DFT results

## InP, Si_{In}–O_{P}, charge +1, spin 1/2, about Cs symmetry, nucleus: O with 1 Si at 1.62 Å and 1 In at 2.27 Å, part of the defect, 3.2 Å from the atom with the most spin
DD-PBE0 on HSE06 geometries results
remark: this charge is never the stable one
¹⁷O isotropic hyperfine coupling constant: -120 MHz
anisotropic ¹⁷O hyperfine coupling constant b (A∥ = a + 2b): -4.55 MHz
¹⁷O NQCC: -4.66 MHz
atomic spin population (Voronoi partitioning): 0.083 electrons

## ZrSiO4 [I41/amd, No. 141], F_{O}–F_{O}, charge +1, spin 1/2, about C2 symmetry, nucleus: O with 1 Si at 1.61 Å and 2 Zr at 2.14 to 2.20 Å, 2.14 Å from the atom with the most spin, mean of 2 alike
PBEsol on HSE06 geometries results
remark: this charge is never the stable one
¹⁷O isotropic hyperfine coupling constant: 6.84 MHz
anisotropic ¹⁷O hyperfine coupling constant b (A∥ = a + 2b): -2.08 MHz
atomic spin population (Voronoi partitioning): 0.040 electrons

## monoclinic ZrO2 [P21/c], Ti on Zr's site next to a vacancy of O, charge -1, spin 1/2, on the O site with 3 Zr at a mean 2.09 Å, about C1 symmetry, nucleus: O with 3 Zr at 2.11 to 2.22 Å and 1 Ti at 2.22 Å, 2.22 Å from the atom with the most spin
PBEsol on HSE06 geometries results
¹⁷O isotropic hyperfine coupling constant: 0.89 MHz
anisotropic ¹⁷O hyperfine coupling constant b (A∥ = a + 2b): -2.73 MHz
¹⁷O NQCC: -0.78 MHz
atomic spin population (Voronoi partitioning): 0.025 electrons

## rutile TiO2 [P42/mnm], Pt on Ti's site, charge +1, spin 1/2, about C1 symmetry, nucleus: O with 3 Ti at 1.93 to 1.99 Å, 2.76 Å from the atom with the most spin, mean of 2 alike
PBEsol on HSE06 geometries results
¹⁷O isotropic hyperfine coupling constant: -2.12 MHz
anisotropic ¹⁷O hyperfine coupling constant b (A∥ = a + 2b): -3.18 MHz
¹⁷O NQCC: 1.15 MHz
atomic spin population (Voronoi partitioning): 0.019 electrons

## MgO, Zn_{Mg} center, charge +1, spin 1/2, about D2h symmetry, nucleus: O with 6 Mg at 2.09 to 2.12 Å, 3.01 Å from the atom with the most spin, mean of 4 alike
DD-PBE0 on HSE06 geometries results
¹⁷O isotropic hyperfine coupling constant: -0.68 MHz
anisotropic ¹⁷O hyperfine coupling constant b (A∥ = a + 2b): -1.59 MHz
¹⁷O NQCC: -0.35 MHz
atomic spin population (Voronoi partitioning): 0.008 electrons

## corundum (Al2O3), N_{O}–F_{O}, charge +1, spin 1/2, about C1 symmetry, nucleus: O with 4 Al at 1.87 to 1.97 Å, 2.65 Å from the atom with the most spin
PBEsol on HSE06 geometries results
¹⁷O isotropic hyperfine coupling constant: -3.38 MHz
anisotropic ¹⁷O hyperfine coupling constant b (A∥ = a + 2b): -4.86 MHz
¹⁷O NQCC: 2.22 MHz
atomic spin population (Voronoi partitioning): 0.028 electrons

## monoclinic HfO2 [P21/c], Sr on Hf's site next to W on Hf's site, charge -1, spin 1/2, about C1 symmetry, nucleus: O with 1 W at 1.95 Å and 2 Hf at 2.14 to 2.16 Å, 1.95 Å from the atom with the most spin
r²SCAN on HSE06 geometries results
remark: in a test radical the isotropic part was over 25% off the all-electron value
¹⁷O isotropic hyperfine coupling constant: -1.57 MHz
anisotropic ¹⁷O hyperfine coupling constant b (A∥ = a + 2b): -5.34 MHz

## beta-Ga2O3 [C2/m], Fe on Ga's site next to Mg on Ga's site, charge -1, spin 5/2, on the Ga site with 6 O at a mean 2.00 Å and the Ga site with 6 O at a mean 2.00 Å, about C1 symmetry, nucleus: O with 2 Ga at 1.83 to 1.93 Å and 1 Fe at 1.99 Å, 1.99 Å from the atom with the most spin
r²SCAN on HSE06 geometries results
remark: in a test radical the isotropic part was over 25% off the all-electron value
¹⁷O isotropic hyperfine coupling constant: -15.1 MHz
anisotropic ¹⁷O hyperfine coupling constant b (A∥ = a + 2b): -2.51 MHz

## A-type La2O3, O_{i}–Ge_{La}, charge +2, spin 1/2, about C1 symmetry, nucleus: O with 4 La at 2.35 to 2.41 Å and 1 O at 2.57 Å, 2.57 Å from the atom with the most spin
r²SCAN on HSE06 geometries results
remark: in a test radical the isotropic part was over 25% off the all-electron value
¹⁷O isotropic hyperfine coupling constant: -10.5 MHz
anisotropic ¹⁷O hyperfine coupling constant b (A∥ = a + 2b): -9.54 MHz

## rutile GeO2 [P42/mnm, No. 136], Ru_{Ge} center, charge 0, spin 1, about D2h symmetry, nucleus: O with 2 Ge at 1.88 Å and 1 Ru at 1.95 Å, 1.95 Å from the atom with the most spin, mean of 2 alike
PBEsol on HSE06 geometries results
¹⁷O isotropic hyperfine coupling constant: 1.16 MHz
anisotropic ¹⁷O hyperfine coupling constant b (A∥ = a + 2b): -5.52 MHz
¹⁷O NQCC: 6.84 MHz
atomic spin population (Voronoi partitioning): 0.097 electrons

## ZnO, Rh_{Zn} center, charge 0, spin 3/2, about C3v symmetry, nucleus: O with 3 Zn at 1.96 Å and 1 Rh at 2.12 Å, 2.12 Å from the atom with the most spin, mean of 3 alike
HSE06 results
¹⁷O isotropic hyperfine coupling constant: -20.3 MHz
anisotropic ¹⁷O hyperfine coupling constant b (A∥ = a + 2b): -4.59 MHz
¹⁷O NQCC: -0.36 MHz
asymmetry of the EFG tensor: 0.73
atomic spin population (Voronoi partitioning): 0.144 electrons
atomic s spin population ρs (PAW sphere): 0.008 electrons

## HfSiO4 [I41/amd, No. 141], Si_{Hf}–La_{Hf}, charge -2, spin 1/2, about C1 symmetry, nucleus: O with 2 Si at 1.64 to 1.77 Å and 1 La at 2.41 Å, 1.77 Å from the atom with the most spin
HSE06 results
¹⁷O isotropic hyperfine coupling constant: -46.0 MHz
anisotropic ¹⁷O hyperfine coupling constant b (A∥ = a + 2b): -8.99 MHz
¹⁷O NQCC: -5.05 MHz
asymmetry of the EFG tensor: 0.41
atomic spin population (Voronoi partitioning): 0.056 electrons
atomic s spin population ρs (PAW sphere): 0.005 electrons

## HfZrO4 [Pc], Pt on Hf's site, polar orthorhombic phase, Hf and Zr in alternate (001) planes, charge -3, spin 1/2, about C1 symmetry, nucleus: O with 1 Hf at 1.99 Å, 1 Zr at 2.07 Å and 1 Pt at 2.26 Å, 2.26 Å from the atom with the most spin
DD-PBE0 on HSE06 geometries results
remark: this charge is never the stable one
¹⁷O isotropic hyperfine coupling constant: -93.1 MHz
anisotropic ¹⁷O hyperfine coupling constant b (A∥ = a + 2b): -21.4 MHz
¹⁷O NQCC: -3.62 MHz
atomic spin population (Voronoi partitioning): 0.135 electrons

## low quartz (SiO2), S_{O}–B_{Si}, charge +2, spin 1/2, about C1 symmetry, nucleus: O with 1 S at 1.58 Å and 1 Si at 1.74 Å, 1.58 Å from the atom with the most spin
DD-PBE0 on HSE06 geometries results
¹⁷O isotropic hyperfine coupling constant: -30.0 MHz
anisotropic ¹⁷O hyperfine coupling constant b (A∥ = a + 2b): -32.1 MHz
¹⁷O NQCC: -9.99 MHz
atomic spin population (Voronoi partitioning): 0.172 electrons

## tetragonal SrTiO3 [I4/mcm], Na on Sr's site next to Sc on Ti's site, charge -1, spin 1/2, about C1 symmetry, nucleus: O with 2 Ti at 1.92 to 2.01 Å and 2 Sr at 2.65 to 2.71 Å, 2.7 Å from the atom with the most spin
DD-PBE0 on HSE06 geometries results
remark: this charge is never the stable one; some of the distortion may be the host's own
¹⁷O isotropic hyperfine coupling constant: -4.80 MHz
anisotropic ¹⁷O hyperfine coupling constant b (A∥ = a + 2b): -7.31 MHz
¹⁷O NQCC: -1.40 MHz
atomic spin population (Voronoi partitioning): 0.042 electrons

## cubic Y2O3 [Ia-3], F on O's site next to Zr on Y's site, charge +1, spin 1/2, on the Y site with 6 O at a mean 2.28 Å, about C1 symmetry, nucleus: O with 1 Zr at 2.06 Å and 3 Y at 2.27 to 2.33 Å, 2.06 Å from the atom with the most spin
HSE06 results
¹⁷O isotropic hyperfine coupling constant: -11.1 MHz
anisotropic ¹⁷O hyperfine coupling constant b (A∥ = a + 2b): -5.91 MHz
¹⁷O NQCC: 1.14 MHz
asymmetry of the EFG tensor: 0.81
atomic spin population (Voronoi partitioning): 0.072 electrons
atomic s spin population ρs (PAW sphere): 0.001 electrons